Calculations on one N2 molecule in SiO2 glass (at the migration bottleneck of one glass model, inside a ring with 9 Si and 9 O members, centred 2.58 Å from the nearest atom before gas insertion, tightest contact 2.75 Å from guest N to host O) with PBE0-D3(BJ) on r²SCAN+rVV10 geometries (remark: not checked against measurements; a learned potential made the glass) yield a barrier to permeation (highest point of the easiest path through the glass, relative to the free gas) of 0.06 eV and a barrier to diffusion (highest point of the easiest path through the glass, relative to the lowest site) of 0.33 eV. Calculations on one He atom in Si3N4 glass with r²SCAN on r²SCAN+rVV10 geometries (remark: not checked against measurements; a learned potential made the glass) yield a barrier to permeation (highest point of the easiest path through the glass, relative to the free gas, median over 5 cells) of 2.25 eV and a barrier to diffusion (highest point of the easiest path through the glass, relative to the lowest site, median over 5 cells) of 2.08 eV. With r²SCAN on r²SCAN+rVV10 geometries, we obtain for one N2 molecule in OSG (SiCOH) with one methyl group per Si atom (modeled as Si22C22O33H66) (remark: not checked against measurements; the glass is a bond-switching model; in some cells what the saddle joins is unconfirmed, or a lower path may be missing, or the top is approximate, as no saddle converged, or the gas only turns or shifts at the saddle, or one of the path's saddles is unconfirmed, so the barrier may be too low) a barrier to permeation (highest point of the easiest path through the glass, relative to the free gas, median over 5 cells) of 0.42 eV and a barrier to diffusion (highest point of the easiest path through the glass, relative to the lowest site, median over 5 cells) of 0.43 eV. With r²SCAN on r²SCAN+rVV10 geometries, we obtain for one HCl molecule in silicon (amorphous, hydrogenated, 10 at.% H, cell formula H12Si108) (remark: not checked against measurements; a learned potential made the glass; for the intact gas, which may also react with the glass; may be too low, as a cell with no path isn't counted) a barrier to permeation (highest point of the easiest path through the glass, relative to the free gas, median over 2 cells) of 2.67 eV and a barrier to diffusion (highest point of the easiest path through the glass, relative to the lowest site, median over 2 cells) of 2.20 eV. Calculations on one He atom in SiOCN glass (H atomic fraction 11%, model stoichiometry Si40O40N18C10H14) (site: bottleneck of one cell, ring atoms: 9 Si, 6 N, 3 O, center to nearest atom of undisturbed glass: 1.66 Å, closest contact: He–H 1.85 Å) with rev-vdW-DF2 on r²SCAN+rVV10 geometries (remark: not checked against measurements; the glass is a bond-switching model) yield a barrier to permeation (highest point of the easiest path through the glass, relative to the free gas) of 0.26 eV and a barrier to diffusion (highest point of the easiest path through the glass, relative to the lowest site) of 0.32 eV. With r²SCAN+rVV10, we obtain for one H2 molecule in amorphous silicon oxycarbide with 9% C and no H (modelled as Si42C10O64) (at one cell's bottleneck, in a ring of 6 Si, 1 C and 5 O atoms, centred 1.72 Å from the nearest atom of the undisturbed glass, closest contact H to O 2.18 Å) (remark: not checked against measurements; the glass is a bond-switching model) a barrier to permeation (highest point of the easiest path through the glass, relative to the free gas) of 1.00 eV, a barrier to diffusion (highest point of the easiest path through the glass, relative to the lowest site) of 1.14 eV and a zero-point correction to the barrier to permeation of 0.15 eV. Calculations on one CO molecule in borophosphosilicate glass with a 3:2:14 molar ratio of boron to phosphorus to silicon (model composition Si28B6P4O75) (single-cell bottleneck, center-to-nearest-atom distance 1.85 Å in the pristine glass, closest approach 2.43 Å between C and O) with r²SCAN+rVV10 (remark: not checked against measurements; the glass is a bond-switching model; what the saddle joins is unconfirmed; the top is approximate, as no saddle converged) yield a barrier to permeation (highest point of the easiest path through the glass, relative to the free gas) of 1.26 eV, a barrier to diffusion (highest point of the easiest path through the glass, relative to the lowest site) of 1.58 eV and a zero-point correction to the barrier to permeation of 0.07 eV. With rev-vdW-DF2 on r²SCAN+rVV10 geometries, we obtain for one He atom in GeS2 glass (single-cell bottleneck, center-to-nearest-atom distance 2.38 Å in the pristine glass, closest approach 2.63 Å between He and S) (remark: not checked against measurements; a learned potential made the glass; a lower path may be missing) a barrier to permeation (highest point of the easiest path through the glass, relative to the free gas) of 0.20 eV and a barrier to diffusion (highest point of the easiest path through the glass, relative to the lowest site) of 0.23 eV. Calculations on one H2 molecule in hydrogenated amorphous silicon nitride (SiN:H) with 20% H (modelled as Si44N62H26) (at one cell's bottleneck, in a ring of 6 Si and 6 N atoms, centred 1.72 Å from the nearest atom of the undisturbed glass, closest contact H to H 1.76 Å) with r²SCAN on r²SCAN+rVV10 geometries (remark: not checked against measurements; the glass is a bond-switching model) yield a barrier to permeation (highest point of the easiest path through the glass, relative to the free gas) of 1.59 eV and a barrier to diffusion (highest point of the easiest path through the glass, relative to the lowest site) of 1.53 eV. With r²SCAN on r²SCAN+rVV10 geometries, we obtain for one N2 molecule in amorphous hydrogenated silicon carbonitride (a-SiCN:H) containing 21 at.% hydrogen (Si46N32C26H28 model) (remark: not checked against measurements; the glass is a bond-switching model; for the intact gas, which may also react with the glass; may be too low, as a cell with no path isn't counted; in some cells the gas only turns or shifts at the saddle, or the gas is partly an ion, which semilocal DFT favours, or the top is approximate, as no saddle converged) a barrier to permeation (highest point of the easiest path through the glass, relative to the free gas, median over 4 cells) of 2.29 eV. Calculations on one NO molecule in F-doped silicon oxide (SiOF) with 7 at.% F (amorphous Si36F8O68 model) (single-cell bottleneck, center-to-nearest-atom distance 2.49 Å in the pristine glass, closest approach 2.58 Å between N and F) with rev-vdW-DF2 on r²SCAN+rVV10 geometries (remark: not checked against measurements; the glass is a bond-switching model; the search can miss sites where the gas takes an electron or reacts) yield a barrier to permeation (highest point of the easiest path through the glass, relative to the free gas) of 0.16 eV and a barrier to diffusion (highest point of the easiest path through the glass, relative to the lowest site) of 0.45 eV. With rev-vdW-DF2 on r²SCAN+rVV10 geometries, we obtain for one NH3 molecule in amorphous SiO2 with one OH group to six Si (modelled as Si36O75H6) (remark: not checked against measurements; the glass is a bond-switching model; in some cells what the saddle joins is unconfirmed, or the barrier is only a lower bound for its path, or a lower path may be missing, or one of the path's saddles is unconfirmed, so the barrier may be too low) a barrier to permeation (highest point of the easiest path through the glass, relative to the free gas, median over 5 cells) of 0.37 eV and a barrier to diffusion (highest point of the easiest path through the glass, relative to the lowest site, median over 5 cells) of 1.08 eV. With r²SCAN on r²SCAN+rVV10 geometries, we obtain for one Kr atom in Al2O3 glass (at the migration bottleneck of one glass model, inside a ring with 5 Al and 5 O members, centred 1.22 Å from the nearest atom before gas insertion, tightest contact 2.44 Å from guest Kr to host O) (remark: not checked against measurements; a learned potential made the glass; bonds of the glass change) a barrier to permeation (highest point of the easiest path through the glass, relative to the free gas) of 5.98 eV and a barrier to diffusion (highest point of the easiest path through the glass, relative to the lowest site) of 3.38 eV. Calculations on one triplet O2 molecule in organosilicate glass (SiCOH) in porous form (methyl:Si = 2:3, cell formula Si27C18O45H54) (single-cell bottleneck, center-to-nearest-atom distance 2.79 Å in the pristine glass, closest approach 2.81 Å between O and H) with r²SCAN+rVV10 (remark: not checked against measurements; the glass is a bond-switching model; the search can miss sites where the gas takes an electron or reacts; the top is approximate, as no saddle converged) yield a barrier to permeation (highest point of the easiest path through the glass, relative to the free gas) of -0.14 eV, a barrier to diffusion (highest point of the easiest path through the glass, relative to the lowest site) of 0.10 eV and a zero-point correction to the barrier to permeation of 0.01 eV. With r²SCAN+rVV10, we obtain for one CO2 molecule in amorphous SiBCN with 8% H (modelled as Si28B24N54C8H10) (remark: not checked against measurements; the glass is a bond-switching model; for the intact gas, which may also react with the glass; may be too low, as a cell with no path isn't counted; in some cells the gas reacts beyond the saddle) a barrier to permeation (highest point of the easiest path through the glass, relative to the free gas, median over 3 cells) of 0.73 eV, a barrier to permeation with zero-point energy (highest point of the easiest path through the glass, relative to the free gas, median over 3 cells) of 0.76 eV, a barrier to diffusion (highest point of the easiest path through the glass, relative to the lowest site, median over 3 cells) of 1.29 eV and a barrier to diffusion with zero-point energy (highest point of the easiest path through the glass, relative to the lowest site, median over 3 cells) of 1.29 eV. With r²SCAN+rVV10, we obtain for one CH4 molecule in P-doped amorphous SiO2 (PSG) with eight Si atoms for every P atom (simulation cell Si32P4O74) (single-cell bottleneck, center-to-nearest-atom distance 2.82 Å in the pristine glass, closest approach 2.44 Å between H and O) (remark: not checked against measurements; the glass is a bond-switching model; bonds of the glass change; the gas only turns or shifts at the saddle; counted from a lower form of the glass; one of the path's saddles is unconfirmed, so the barrier may be too low) a barrier to permeation (highest point of the easiest path through the glass, relative to the free gas) of 1.24 eV, a barrier to diffusion (highest point of the easiest path through the glass, relative to the lowest site) of 1.55 eV and a zero-point correction to the barrier to permeation of 0.11 eV. With r²SCAN+rVV10, we obtain for one CO molecule in organosilicate glass (SiCOH) with 25% of the bridging O atoms replaced by CH2 (Si32C16O48H32 supercell) (at the migration bottleneck of one glass model, inside a ring with 7 Si and 7 O members, centred 2.46 Å from the nearest atom before gas insertion, tightest contact 2.69 Å from guest C to host O) (remark: not checked against measurements; the glass is a bond-switching model) a barrier to permeation (highest point of the easiest path through the glass, relative to the free gas) of 0.34 eV, a barrier to diffusion (highest point of the easiest path through the glass, relative to the lowest site) of 0.61 eV and a zero-point correction to the barrier to permeation of 0.05 eV. Calculations on one NH3 molecule in amorphous sp² network of BN (at one cell's bottleneck, in a ring of 7 B and 7 N atoms, centred 1.29 Å from the nearest atom of the undisturbed glass, closest contact N to B 1.45 Å) with rev-vdW-DF2 on r²SCAN+rVV10 geometries (remark: not checked against measurements; the glass is a bond-switching model; bonds of the glass change; for the intact gas, which may also react with the glass; a lower path may be missing) yield a barrier to permeation (highest point of the easiest path through the glass, relative to the free gas) of 2.84 eV and a barrier to diffusion (highest point of the easiest path through the glass, relative to the lowest site) of 4.26 eV. With rev-vdW-DF2 on r²SCAN+rVV10 geometries, we obtain for one H2 molecule in Si4O5N2 glass (at the migration bottleneck of one glass model, inside a ring with 6 Si, 3 N and 3 O members, centred 2.02 Å from the nearest atom before gas insertion, tightest contact 2.31 Å from guest H to host O) (remark: not checked against measurements; a learned potential made the glass) a barrier to permeation (highest point of the easiest path through the glass, relative to the free gas) of 0.54 eV and a barrier to diffusion (highest point of the easiest path through the glass, relative to the lowest site) of 0.71 eV. With rev-vdW-DF2 on r²SCAN+rVV10 geometries, we obtain for one CO molecule in amorphous hydrogenated silicon carbide (a-SiC:H) containing 42 at.% hydrogen (Si40C44H60 model) (remark: not checked against measurements; the glass is a bond-switching model; for the intact gas, which may also react with the glass; in some cells a lower path may be missing) a barrier to permeation (highest point of the easiest path through the glass, relative to the free gas, median over 5 cells) of 1.78 eV and a barrier to diffusion (highest point of the easiest path through the glass, relative to the lowest site, median over 5 cells) of 1.61 eV. With r²SCAN+rVV10, we obtain for one NH3 molecule in amorphous hydrogenated silicon carbonitride (a-SiCN:H) containing 39 at.% hydrogen (Si36N22C28H54 model) (remark: not checked against measurements; the glass is a bond-switching model; in some cells a lower path may be missing) a barrier to permeation (highest point of the easiest path through the glass, relative to the free gas, median over 5 cells) of 0.21 eV, a barrier to permeation with zero-point energy (highest point of the easiest path through the glass, relative to the free gas, median over 5 cells) of 0.30 eV, a barrier to diffusion (highest point of the easiest path through the glass, relative to the lowest site, median over 5 cells) of 0.90 eV and a barrier to diffusion with zero-point energy (highest point of the easiest path through the glass, relative to the lowest site, median over 5 cells) of 0.92 eV. Calculations on one triplet O2 molecule in hydrogenated amorphous carbon (a-C:H, 36 at.% H, C96H54 cell) (passing through the 21-membered carbon ring at one cell's bottleneck, centered 1.44 Å from the nearest atom of the glass before gas insertion, closest approach O to H 1.94 Å) with PBE0-D3(BJ) on r²SCAN+rVV10 geometries (remark: not checked against measurements; the glass is a bond-switching model; the search can miss sites where the gas takes an electron or reacts) yield a barrier to permeation (highest point of the easiest path through the glass, relative to the free gas) of 1.12 eV. With rev-vdW-DF2 on r²SCAN+rVV10 geometries, we obtain for one H2 molecule in amorphous Si2N2O (at one cell's bottleneck, in a ring of 5 Si and 5 N atoms, centred 2.09 Å from the nearest atom of the undisturbed glass, closest contact H to O 2.21 Å) (remark: not checked against measurements; a learned potential made the glass) a barrier to permeation (highest point of the easiest path through the glass, relative to the free gas) of 1.10 eV and a barrier to diffusion (highest point of the easiest path through the glass, relative to the lowest site) of 1.08 eV. Calculations on one Xe atom in low-k organosilicate glass (SiCOH) with a 1:3 CH3:Si ratio (Si30C10O55H30 supercell) (single-cell bottleneck, center-to-nearest-atom distance 1.43 Å in the pristine glass, closest approach 2.93 Å between Xe and H) with r²SCAN on r²SCAN+rVV10 geometries (remark: not checked against measurements; the glass is a bond-switching model; the top is approximate, as no saddle converged) yield a barrier to permeation (highest point of the easiest path through the glass, relative to the free gas) of 0.45 eV and a barrier to diffusion (highest point of the easiest path through the glass, relative to the lowest site) of 0.42 eV.